When the band of the antisymmetric N-H stretch of hydrogen-bonded NH3 bonded to Al (3 modes per cell) on AlN(0001), with NH2 on three in four of the top Al atoms and NH3 on the rest (1.0 nm² cell) is calculated with r2SCAN+rVV10 (remark: the slab has an unscreened polarization field), the mean length of the bonds involved in the stretch is 1.025 Å, the Cartesian interatomic force constant along the bond is 36.1 eV/Å² and the length of the H···N hydrogen bond is 2.05 Å.

We ran PBEsol ΔSCF on r2SCAN+rVV10 geometries on a surface Ni atom (bonded to 6 Al and 4 Ni, and to N of the adsorbate; 0.1 Å below the adsorbate-free surface's top heavy atom) beside intact adsorbed NH on clean (110)-oriented NiAl surface (coverage 1.08 per nm²) (remark: its lab check passed, but had no case like this) and found that its Ni 2p3/2 BE (vs. EF, one-point calibration to experiment) is 852.64 eV and its Ni 2p3/2 BE shift from the substrate signal is -0.23 eV.